GeOF2 in Pnma by DD-RSH-CAM with spin-orbit coupling => calculated E_g^dir − E_g (DD-RSH-CAM) 0.00 eV